Task: estimate the HSE06 result for wolframite-type NiMoO4 (P2/c) (+2.4% uniaxial strain along [100], other dimensions held) (remark: not the ground state).
Answer: magnetization M 0.33 μ_B/atom

Task: estimate the PBEsol result for In3NAs2 (P3m1, trigonal) (uniaxial [0001] strain of -1.5%).
Answer: computed electronic band gap 0.00 eV

Task: estimate the vdW-DF-cx result for YZrF6 (Fm-3m, cubic).
Answer: softest optical mode frequency at q = 0 (negative if unstable) -27.01 cm^-1

Task: estimate the r²SCAN result for YScSb (P4/nmm, tetragonal).
Answer: electrical resistivity at 300 K 48.1 uOhm cm

Q: What does PBEsol give for LuTiSn (P4/nmm, tetragonal) (remark: without LO-TO splitting)?
A: The top zone-centre optical mode is 245 cm^-1.

Q: What does HSE06 give for Mo3WN2 (Pmm2) (+2% uniaxial strain along [001])?
A: The volume is 11.9 Å^3/atom.

Q: What does HSE06 give for Mg2Pb4TeSSe4 (C2/m)?
A: The ΔEf is -0.77 eV/atom.

Q: What does PET-OMAD-S (machine-learned potential) give for Cd8S6SeTe (R3m, rhombohedral)?
A: The volume is 26.2 Å^3/atom.

Q: What does r²SCAN give for Cs2SeF2Br3Cl (Fmm2)?
A: The conduction-band effective mass is 0.73 mₑ.

Task: estimate the r²SCAN result for In3GaAl2P2As4 (P1, triclinic).
Answer: hole conductivity effective mass (directional harmonic mean) 0.201 mₑ, maximum phonon frequency at Γ (simulation cell) 422.3 cm^-1 and enthalpy of mixing ΔH_mix from the Cm end members Ga2AlPAs2 and In2AlPAs2 4.905 meV/atom

Q: What does PBEsol on HSE06 bands+SOC give for YScIn2N4 (I-4m2, tetragonal) (remark: doubtful)?
A: The direction-averaged hole drift mobility at 300 K is 49.68 cm2/V·s, the hole mobility in the ab plane at 300 K is 67.15 cm2/V·s and the mean in-plane hole mobility at 300 K (plane of strain) is 67.15 cm2/V·s.

Q: What does HSE06 give for WMo4C5 (P-6m2, hexagonal)?
A: The computed electronic band gap is 0.00 eV.

Q: What does HSE06 give for Ba2Zn4AlGaSn2 (Amm2, orthorhombic)?
A: The computed electronic band gap is 0.00 eV.

Q: What does r²SCAN give for Ti2Au2CuZnAl2 (P-4m2) (on the lattice of Sc2Au2CuZnAl2)?
A: The average DOS within approximately ±0.2 eV of the Fermi level is 0.571 states/eV per atom.

Q: What does PBEsol give for BaMgLi2V2O8 (P-3, trigonal)?
A: The ΔEf is -2.67 eV/atom.

Q: What does PET-OMat-S (machine-learned potential) give for MnAlSn (Pnma, orthorhombic)?
A: The B0 is 118 GPa.

Task: estimate the HSE06 result for magnesium orthosilicate (P-3m1, trigonal) (biaxial ε∥ = +2%, (0001) plane).
Answer: computed Eg (direct) 6.453 eV
In experiments on unstrained Mg2SiO4 (forsterite, Pnma), the band gap is 8.8 eV (298 K, approximate value).

Q: What does LDA give for Rb2LaBiS4 (P2/m, monoclinic)?
A: The hole conductivity effective mass (directional harmonic mean) is 0.578 mₑ.

Q: What does r²SCAN-L give for Cd3S2Te (P3m1, trigonal)?
A: The volume is 28.7 Å^3/atom.

Task: estimate the r²SCAN+SOC result for FeRh2In (P4/mmm).
Answer: magnetization M 1.16 μ_B/atom

Task: estimate the HSE12s result for FeCd2Ag (P4/mmm) (+3% biaxial strain in the (001) plane, other dimensions held).
Answer: computed electronic band gap 0.00 eV

Task: estimate the HSE06+D3 result for CSbO3 (R-3m, rhombohedral).
Answer: volume 13.2 Å^3/atom

Task: estimate the PBEsol result for K2NaLiZn2O4 (Cm, monoclinic) (at the lattice parameters of Rb2NaLiZn2O4).
Answer: softest optical mode frequency at q = 0 (negative if unstable) 56.71 cm^-1, average high-frequency dielectric constant 3.538 and static refractive index n(0) averaged over directions 1.881

Task: estimate the HSE06 result for TiRu3 (P63/mmc, hexagonal) (remark: without LO-TO splitting).
Answer: top zone-centre optical mode 244 cm^-1

Task: estimate the MACE-MPA-0 (machine-learned potential) result for Cu4O3 (I41/amd, tetragonal).
Answer: softest optical mode frequency at q = 0 (negative if unstable) 25.95 cm^-1

Task: estimate the PBEsol result for V4CN3 (Pmm2, orthorhombic) (at the lattice parameters of Ta4CN3).
Answer: electrical resistivity at 300 K 94.2 uOhm cm

Task: estimate the MS-PBEl result for FrPbF3 (Pm-3m, cubic).
Answer: computed electronic band gap 3.22 eV

Q: What does optB88-vdW give for LiCuSc2S4 (I-42m)?
A: The volume is 21.9 Å^3/atom.

Q: What does HSE06 give for magnesium indium telluride (I4/m, tetragonal)?
A: The computed Eg (direct) is 1.748 eV.

Q: What does r²SCAN+D3(BJ)-ATM give for ScGaAl2N4 (P3m1, trigonal)?
A: The computed electronic band gap is 3.31 eV.

Q: What does PBEsol give for AuSbTe (C2/c, monoclinic)?
A: The softest optical mode frequency at q = 0 (negative if unstable) is 35.33 cm^-1.

Q: What does PET-OMAD-S+D3(BJ) (machine-learned potential) give for wurtz-stannite Ag2CdSiS4 (biaxial ε∥ = +0.8%, (010) plane)?
A: The softest optical mode frequency at q = 0 (negative if unstable) is 34.35 cm^-1.